Calculations on interstitial N in a stack of orthorhombic Hf0.5Zr0.5O2 between W(001) electrodes (1.5 Å from the electrode's outer plane at interface 1, 7.5×10¹³ per cm²) with PBEsol (remark: one site in one model) yield a number of Bader electrons that the electrode gains from the defect of -1.12 and a Bader charge of the N atom of -1.55 e.

With r2SCAN+rVV10, we obtain for a free-standing (101) slab of polar orthorhombic (Pca21) Hf0.5Zr0.5O2 with 8 cation layers (polar c axis, layer-by-layer Hf/Zr ordering, 3 adsorbed H2O per face per 37 Å² surface unit cell) (remark: not checked against measurements; it may have no barrier to the lower form; only metastable) a mean cation Bader charge in cation layer 1 (counted from the polarization's positive face) of 2.68 e, a mean cation Bader charge in cation layer 2 (counted from the polarization's positive face) of 2.66 e, a mean cation Bader charge in cation layer 3 (counted from the polarization's positive face) of 2.67 e, a mean cation Bader charge in cation layer 4 (counted from the polarization's positive face) of 2.67 e, a mean cation Bader charge in cation layer 5 (counted from the polarization's positive face) of 2.68 e and a mean cation Bader charge in cation layer 6 (counted from the polarization's positive face) of 2.67 e.

Calculations on acetic acid adsorbed on Si(100)-(2×1), with one H on each dimer atom (coverage 0.85 per nm², reacted: 1 of its O on 1 Si, 1 of its C on 1 Si, inserted into a surface bond, and in the surface 1 Si-Si bond opened) with RPBE-D3//r2SCAN+rVV10 (remark: not checked against measurements; other products may be lower) yield a reactive adsorption energy from the gas (negative if exothermic) of -0.26 eV.

Calculations on the aqueous reaction Br2 + Te(GeH3)(GeH2OH) → TeBr(GeH3) + GeH2Br(OH) (undissociated molecules at 1 mol/L in pure water, no explicit solvent) with ωB97M-V/SMD//B3LYP-D4 (remark: checked against only a few measurements) yield a Gibbs energy of reaction at 25 °C of -151.3 kJ/mol and an electronic energy of reaction of -146.2 kJ/mol.

With ωB97M-V//ωB97X-D3(BJ), we obtain for the dissociative attachment process e + TeO2Br2 → O⁻ + TeOBr2 in the gas phase (remark: not checked against measurements) a thermochemical threshold energy at 0 K of 0.49 eV.

With HSE06 on r2SCAN geometries, we obtain for an H atom (neighbours Zn at 1.68 Å (which has 3 O), In at 1.88 Å (5 O); nearest O at 2.73 and 2.77 Å) at an O vacancy holding one H (charge 0; as H on metal; the missing O was bonded to 3 In and 1 Zn; nearest metals Zn at 1.9 Å, In at 2.2 Å, In at 2.8 Å, In at 3.4 Å and Zn at 3.8 Å) in amorphous oxide with a metal composition of In:Ga:Zn = 1:1:2 (remark: not checked against measurements; a learned potential made the glass; this form is never the stable one in HSE06) an isotropic ¹H hyperfine coupling of 9.8 MHz, a principal ¹H hyperfine value (smallest in size) of 7.9 MHz, a principal ¹H hyperfine value (middle in size) of 8.1 MHz and a principal ¹H hyperfine value (largest in size) of 13.5 MHz.

Calculations on a Ga atom (bonded to 4 O at 1.82 to 1.90 Å) in amorphous InGaZnO4 (cooled at 270 K/ps) (defect-free, quenched sample 8) with LAK on r2SCAN geometries (remark: such values missed their lab check; a learned potential made the glass) yield a quadrupole coupling C_Q of ⁷¹Ga of -17.6 MHz.

Calculations on a C dangling bond (backed by three Si) near the interface of SiO2 on the polar faces of 4H-SiC (0.8 Å into the 4H-SiC from interface 2, the C face, (000-1), of 4H-SiC against SiO2, total charge 0, reaction: C• + HF → C-F + H) with r2SCAN + transition-state theory with a kT/h prefactor (remark: one path at one site in one model; not checked against measurements) yield a log10 of the zero-point-corrected forward rate per second (at 125 °C) of -24.3, a log10 of the zero-point-corrected forward rate per second (at 400 °C) of -8.9, a log10 of the zero-point-corrected reverse rate per second (at 125 °C) of 5.1 and a log10 of the zero-point-corrected reverse rate per second (at 400 °C) of 8.5.